Calculated properties

## monoclinic HfTiSnSe₂S₄ (Cm)
HSE06+D3 results
theoretical energy band gap: 1.02 eV